Calculated properties

## Ca₂BiHfO₆ [R3, no. 146]
DFT (r2SCAN) results
Ca-projected mean phonon frequency: 223 cm⁻¹
Bi-projected mean phonon frequency: 127 cm⁻¹
Hf-projected mean phonon frequency: 152 cm⁻¹
O-projected mean phonon frequency: 364 cm⁻¹

## YInSe₂ [R3m, no. 160]
hybrid DFT (HSE06) results
high-frequency relative permittivity: 8.40
optical refractive index: 2.90
optical anisotropy Δn: 0.263
sub-gap reflectivity R: 0.237
αe: 19.2 Å³ per formula unit

## Rb₂HgF₄ [I4/mmm, no. 139]
DFT (r2SCAN) results
remark: has imaginary modes; without LO-TO splitting
highest Γ-point phonon frequency: 379 cm⁻¹

## Rb₂ZrF₆ [P3̄m1, no. 164]
DFT (r2SCAN) results
highest infrared-active longitudinal optical mode frequency: 582 cm⁻¹

## Ca₂ZnN₂ [I4/mmm, no. 139]
r²SCAN + SOC results
remark: The undoped crystal's own electrons and holes change the coefficient by 10 μV/K or more up to 10¹⁹ per cm³ at 900 K, and the second set's often at heavier doping and lower temperature too. Those values hang on the gap, and on giving electrons and holes the same relaxation time. r2SCAN usually makes a gap too narrow. HSE06 gives these bands a gap of 1.63 eV
thermoelectric power of the undoped crystal parallel to the a axis at 600 K: -10 μV/K
thermoelectric power of the undoped crystal parallel to the a axis at 900 K: -4 μV/K
c-axis Seebeck coefficient αc (undoped, T = 600 K): 862 μV/K
c-axis Seebeck coefficient αc (undoped, T = 900 K): 392 μV/K

## Rb₂Al₂Sb₂O₇ [P3̄m1, no. 164], conduction electrons
r²SCAN + SOC results
Seebeck coefficient at 600 K and a carrier concentration of 1e+18 cm⁻³: -615 μV/K
Seebeck coefficient at 600 K and a carrier concentration of 1e+19 cm⁻³: -418 μV/K
Seebeck coefficient at 600 K and a carrier concentration of 1e+20 cm⁻³: -227 μV/K
Seebeck coefficient at 600 K and a carrier concentration of 1e+21 cm⁻³: -76 μV/K

## GaAl4Sb5 [Imm2]
DFT (r2SCAN) results
powder d_eff: 76.1 pm/V
largest second-harmonic generation d coefficient for all-parallel polarisations: 107 pm/V
Miller's rule coefficient Δ: 0.078 pm/V

## AgScTe2 [P-3m1]
HSE06 + SOC results
thermoelectric power of the undoped crystal parallel to the a axis at 300 K: 424 μV/K
thermoelectric power of the undoped crystal parallel to the a axis at 600 K: 183 μV/K
thermoelectric power of the undoped crystal parallel to the a axis at 900 K: 97 μV/K
c-axis Seebeck coefficient αc (undoped, T = 300 K): 209 μV/K
c-axis Seebeck coefficient αc (undoped, T = 600 K): 96 μV/K
c-axis Seebeck coefficient αc (undoped, T = 900 K): 108 μV/K

## AuCd-type MoPt
DFT (r2SCAN) results
mean onsite force constant of the molybdenum atoms: 215 N/m
mean onsite force constant of the platinum atoms: 228 N/m

## AgCuInGaTe₄ [I4̄, no. 82]
HSE06 + SOC results
intrinsic σ/τ at 600 K: 0.00040 ×10¹⁸ per Ω m s
intrinsic σ/τ at 900 K: 0.014 ×10¹⁸ per Ω m s

## MgHgTe₂ [R3m, no. 160], p-type carriers
r²SCAN + SOC results
remark: The undoped crystal's own electrons and holes change the coefficient by 10 μV/K or more up to 10¹⁸ per cm³ at 600 K and up to 10¹⁹ at 900 K, and the second set's often at heavier doping and lower temperature too. Those values, of which some even have their sign reversed, hang on the gap, and on giving electrons and holes the same relaxation time. r2SCAN usually makes a gap too narrow. HSE06 gives these bands a gap of 0.74 eV
highest power factor normalised by the relaxation time at 300 K: 5.5 ×10¹⁰ W/(m K² s)
highest power factor normalised by the relaxation time at 600 K: 15 ×10¹⁰ W/(m K² s)
highest power factor normalised by the relaxation time at 900 K: 25 ×10¹⁰ W/(m K² s)

## Ti₆Pd₇Al₁₆ [Fm3̄m, no. 225]
DFT (r2SCAN) results
Tc with μ* = 0.10: 3.8 K
Tc with μ* = 0.16: 1.8 K